With r²SCAN, we obtain for rhombohedral AlCu2RhSc4 (#166) an E_form of -0.54 eV per atom. Calculations on tetragonal YCaSeS (#99) with HSE yield a calculated bandgap of 0.00 eV. With PBEsol+D3, we obtain for Cs3NaAu2Sb2 (Pm) (remark: doubtful: it includes the strain energy of another functional's geometry) an E_form of -0.39 eV per atom. With HISS, we obtain for C15 W2Hf a calculated bandgap of 0.00 eV.